1. WCsF6 (space group P-1, no. 2): r2SCAN+U calculated band gap 2.01 eV